When orthorhombic Pd₃CuAu₄ (#65) is calculated with DFT-PBEsol, the volume is 15.4 Å³/atom.
We ran DD-RSH-CAM on Br at the I position in monoclinic AlICl₆ (#4) (site fraction 1/6) and found that its calculated widest gap near the Fermi level is 4.461 eV and its calculated gap between filled and empty levels is 4.461 eV.
We ran N12 on Ta at the In position in tetragonal CuInTe₂ (#122) (site fraction 1/8) and found that its net spin moment of the cell is 1.925 μB and its largest spin moment on one atom is 0.968 μB.
When tetragonal ScAlV₂O₈ (#119) is calculated with DFT-r2SCAN, the formation energy is -2.88 eV/atom.
We ran DFT-r2SCAN on a (100)-oriented orthorhombic ZrIrP surface (#62) (film 6.5 angstroms in thickness) and found that its mean distance to the nearest neighbour is 2.443 Å, its distance between the film's outermost nuclei is 5.986 Å and its shortest distance between two atoms is 2.272 Å.
We ran DFT-PBEsol on Pb at the Ag position in monoclinic Mg₃Ag₂Ga₉ (#12) (site fraction 1/4) and found that its density of states within about 0.4 eV of the Fermi level is 0.345 states/eV per atom.
When a (100)-oriented tetragonal BaGaAlTe₄ surface (#125) (film 16.8 angstroms in thickness) is calculated with BEEF-vdW, the ionization energy is 5.70 eV.
We ran r2SCAN+D3(BJ)-ATM on triclinic Mg₃ZnGa₂P₂N₈ (#1) and found that its mean electron effective mass is 0.32 m_e.
We ran DFT-HSE06 on a (110)-oriented cubic Li₂MgIn surface (#225) (film 14.1 angstroms in thickness) and found that its density of states within about 0.2 eV of the Fermi level is 0.348 states/eV per atom.
We ran PET-OMat-S (machine-learned potential) on the (110) surface of GdCu2In (Fm-3m) (9.3 Å film) and found that its surface energy is 1.02 J/m2.
We ran MACE-MPA-0 (machine-learned potential) on pyrochlore Lu₂Zr₂O₇ and found that its Poisson's ratio (Hill average) is 0.277, its longitudinal speed of sound in a polycrystal is 6.137 km/s, its transverse speed of sound in a polycrystal is 3.409 km/s and its elastic Debye temperature is 480.9 K.
We ran PET-OMat-S (machine-learned potential) on tetragonal Y₄HfCN₄ (#87) and found that its volume is 14.3 Å³/atom.